At the HSE level, the (100) surface of magnesium silver gallium sulfide Mg$_2$AgGaS$_4$ (I$\bar{4}$2m, No. 121) (8.5 Å slab) shows a CBM depth below vacuum of 4.36 eV. At the GGA-PBEsol level, K$_2$SCl$_4$Br$_2$(101) (I4/m, No. 87) (11.3 Å slab) shows a CBM depth below vacuum of 4.37 eV. According to HSEsol, the (110) surface of indium gallium aluminum selenide In$_2$GaAlSe$_6$ (C2/c, No. 15) (8.7 Å slab) has a CBM depth below vacuum of 4.26 eV. At the TASK level, the (001) surface of Ca4FeO5 (I4/m) (9.4 Å film) shows a CBM depth below vacuum of 0.30 eV. According to WC, the (010) surface of magnesium cadmium sulfide Mg$_5$CdS$_6$ (C2/m, No. 12) (16.6 Å slab) has a CBM depth below vacuum of 3.26 eV. At the GGA-PBEsol level, BaAuSbTe$_3$(010) (P2$_1$/m, No. 11) (6.7 Å slab) shows a CBM depth below vacuum of 3.69 eV. According to HSE, Ag$_2$CdGeSe$_3$Te(010) (Cm, No. 8) (12.6 Å slab) has a CBM depth below vacuum of 4.49 eV. At the GGA-PBEsol level, Cs$_2$CaClI$_3$(010) (Immm, No. 71) (6.0 Å slab) shows a CBM depth below vacuum of 1.62 eV. At the DFT-LDA level, a 2D slab of h-boron nitride (P6$_3$/mmc, No. 194) (1 layer thick) shows a CBM depth below vacuum of 1.48 eV. As measured, BN (cubic, F-43m) has an electron affinity of -0.3 eV. At the r2SCAN+D3(BJ) level, a 2D slab of AcFBrI (R3m, No. 160) (1 layer thick) (remark: doubtful) shows a CBM depth below vacuum of 2.81 eV. At the r2SCAN+D3(BJ)-ATM level, a sheet of ZrS2Br2 shows a CBM depth below vacuum of 4.56 eV. At the HSE level, the (100) surface of Ag2TeS (Cmc21) (6.7 Å film) shows a CBM depth below vacuum of 3.91 eV. At the GGA-PBEsol level, the (100) surface of calcium zirconium vanadium oxide CaZrV$_2$O$_8$ (I$\bar{4}$m2, No. 119) (7.0 Å slab) shows a CBM depth below vacuum of 4.69 eV. At the HSE level, a sheet of PtSe2 shows a CBM depth below vacuum of 4.18 eV. According to GGA-PBEsol, lacunar spinel V$_4$GaSe$_8$(001) (F$\bar{4}$3m, No. 216) (5.0 Å slab) has a CBM depth below vacuum of 4.95 eV. According to rSCAN, SnGeBi$_2$Se$_5$(010) (Cm, No. 8) (11.6 Å slab) has a CBM depth below vacuum of 3.74 eV. According to r²SCAN, the (100) surface of beryllium zinc tin arsenide BeZnSn$_2$As$_4$ (I$\bar{4}$2m, No. 121) (11.5 Å slab) has a CBM depth below vacuum of 4.44 eV. At the HSE level, Tl$_2$HgGeTe$_4$(100) (I$\bar{4}$2m, No. 121) (12.5 Å slab) shows a CBM depth below vacuum of 4.41 eV. At the GGA-PBEsol level, MgCd$_4$SeTe$_4$(010) (Cm, No. 8) (9.1 Å slab) shows a CBM depth below vacuum of 3.89 eV. At the GGA-PBEsol level, a sheet of Pt3NiO8 (R-3m) (2 layers) shows a CBM depth below vacuum of 6.54 eV. At the r2SCAN+D4 level, a sheet of Ga2Te5 shows a CBM depth below vacuum of 4.04 eV. According to BLYP, the (110) surface of magnesium tantalum nitride Mg$_2$TaN$_3$ (C2/c, No. 15) (5.0 Å slab) has a CBM depth below vacuum of 2.35 eV. According to HSE, clinopyroxene cobalt metagermanate(001) (7.4 Å slab) has a CBM depth below vacuum of 4.47 eV. At the r2SCAN+rVV10 level, the (100) surface of rubidium nickel antimonide Rb$_2$NiSb$_2$ (Cmcm, No. 63) (7.3 Å slab) shows a CBM depth below vacuum of 1.80 eV.